DFT results

When a Cl atom (in Cl3W; bonded to W) of reacted WCl5 (split into Cl3W (on Si) and 2 × Cl (on Si)) on bare Si(100) slab with p(2×2) dimer buckling (0.85 nm⁻² coverage) is calculated with HSE06 ΔSCF on r2SCAN+rVV10 geometries (remark: not checked against measurements; other products may be lower; less sure, as electrons probably drifted into a level that the hole pulls down), the Cl 2p3/2 binding energy shift relative to Cl bonded to H in gas-phase HCl is -3.48 eV. When a Cl atom (bonded to Cl) of intact adsorbed Cl2 on bare β-Si3N4(0001) (coverage 0.67 per nm²) is calculated with r2SCAN ΔSCF on r2SCAN+rVV10 geometries (remark: not checked against measurements; the surface is metastable, as it has a lower form; at best metastable, as a reacted form is lower; less sure, as electrons probably drifted into a level that the hole pulls down), the Cl 2p3/2 BE shift (reference: Cl attached to Cl in Cl2 vapor) is -3.53 eV and the Cl 2p3/2 binding-energy shift due to final-state effects (relative to Cl bonded to Cl in Cl2 gas) is -2.82 eV.